orthorhombic La2SnS5 in Pbam, orthorhombic | r2SCAN meta-GGA | mean electron mass: 0.21 m_e